DFT results

When TaRu3Ba4O12 (space group R-3m, No. 166) is calculated with r2SCAN, the mean Bader basin volume (Ba) is 21.9 Å³, the mean Bader basin volume (Ru) is 10.7 Å³, the mean Bader basin volume (Ta) is 8.9 Å³ and the mean Bader basin volume (O) is 12.3 Å³.

We ran r2SCAN on Al30Mg23 (space group R-3, No. 148) and found that its mean Bader basin volume (Mg) is 7.5 Å³ and its mean Bader basin volume (Al) is 27.6 Å³.

We ran r2SCAN+U on NpCs3O2Cl4 (space group C2/c, No. 15) and found that its mean Bader basin volume (Cs) is 38.8 Å³, its mean Bader basin volume (Np) is 17.5 Å³, its mean Bader basin volume (O) is 18.1 Å³ and its mean Bader basin volume (Cl) is 36.6 Å³.

When AlAgPdZr (space group F-43m, No. 216) is calculated with r2SCAN, the mean Bader basin volume (Zr) is 13.7 Å³, the mean Bader basin volume (Pd) is 22.5 Å³, the mean Bader basin volume (Ag) is 20.5 Å³ and the mean Bader basin volume (Al) is 12.2 Å³.

We ran r2SCAN on EuH2 (space group Pnma) and found that its mean Bader basin volume (Eu) is 19.8 Å³ and its mean Bader basin volume (H) is 10.1 Å³.

We ran r2SCAN+rVV10 on HgRbICl2 (space group Pmmn, No. 59) and found that its mean Bader basin volume (Rb) is 27.5 Å³, its mean Bader basin volume (Hg) is 22.9 Å³, its mean Bader basin volume (I) is 49.8 Å³ and its mean Bader basin volume (Cl) is 29.4 Å³.

When Sn2Zr3Se8 (space group C2/m, No. 12) is calculated with r2SCAN+rVV10, the mean Bader basin volume (Zr) is 13.6 Å³, the mean Bader basin volume (Sn) is 24.9 Å³ and the mean Bader basin volume (Se) is 33.5 Å³.

We ran r2SCAN on La6MgGa (space group I4/mmm) and found that its mean Bader basin volume (La) is 34.9 Å³, its mean Bader basin volume (Mg) is 26.0 Å³ and its mean Bader basin volume (Ga) is 35.3 Å³.